alpha-quartz SiO$_{2}$ (P3$_{2}$21, no. 154), (As$_{Si}$ + B$_{Si}$) complex, charge -1, spin 1/2, about C1 symmetry, nucleus: O with 1 Si at 1.60 Å and 1 As at 1.89 Å, 1.89 Å from the atom with the most spin / DFT-HSE06 (remark: this charge is never the stable one) / spin-up minus spin-down p occupation in the atom's PAW sphere: 0.179 electrons
theta-Al$_{2}$O$_{3}$ (C2/m, no. 12), point defect V$_{Al}$, charge +1, spin 1, on the Al site with 4 O at a mean 1.77 Å, about C1 symmetry, nucleus: O with 4 Al at 1.81 to 2.03 Å, 2.65 Å from the atom with the most spin / DFT-HSE06 (remark: the state is in doubt) / spin-up minus spin-down p occupation in the atom's PAW sphere: 0.024 electrons
beta-Ga$_{2}$O$_{3}$, point defect V$_{O}$, charge +1, spin 1/2, on the O site with 3 Ga at a mean 1.91 Å, about Cs symmetry, nucleus: O with 3 Ga at 1.84 to 1.95 Å, 1.84 Å from the atom with the most spin, mean of 2 alike / DFT-HSE06 (remark: this charge is never the stable one) / spin-up minus spin-down p occupation in the atom's PAW sphere: 0.046 electrons
HfZrO4 (Pc), interstitial O, polar orthorhombic phase, Hf and Zr in alternate (001) planes, charge -1, spin 1/2, about C1 symmetry, nucleus: O with 2 Hf at 2.06 to 2.15 Å and 1 Zr at 2.09 Å, 2.51 Å from the atom with the most spin / DFT-HSE06 (remark: this charge is never the stable one) / spin-up minus spin-down p occupation in the atom's PAW sphere: 0.021 electrons
beta-Si$_{3}$N$_{4}$, (Ge$_{Si}$ + V$_{N}$) complex, charge 0, spin 1/2, on the N site with 3 Si at a mean 1.73 Å, about Cs symmetry, nucleus: N with 3 Si at 1.71 to 1.72 Å, 4.69 Å from the atom with the most spin / DFT-HSE06 / spin-up minus spin-down p occupation in the atom's PAW sphere: 0.053 electrons
m-HfO$_{2}$, point defect Co$_{Hf}$, charge +2, spin 3/2, about C1 symmetry, nucleus: O with 3 Hf at 2.13 to 2.20 Å, 2.9 Å from the atom with the most spin / DFT-HSE06 (remark: a lower, rearranged state exists; the ground state is unsure) / spin-up minus spin-down p occupation in the atom's PAW sphere: 0.637 electrons
monoclinic InGaZnO$_{4}$ (P2/m, no. 10), point defect N$_{O}$, Ga and Zn ordered in rows, charge 0, spin 1/2, on the O site with 2 Ga and 2 Zn at a mean 2.03 Å, about Cs symmetry, nucleus: O with 1 Zn at 2.00 Å and 3 In at 2.15 to 2.16 Å, 2.93 Å from the atom with the most spin / DFT-HSE06 / spin-up minus spin-down p occupation in the atom's PAW sphere: 0.019 electrons
wurtzite GaN, (O$_{N}$ + F$_{i}$) complex, charge +1, spin 1/2, about C1 symmetry, nucleus: N with 4 Ga at 1.93 to 1.96 Å, 2.77 Å from the atom with the most spin / DFT-HSE06 (remark: this charge is never the stable one) / spin-up minus spin-down p occupation in the atom's PAW sphere: 0.052 electrons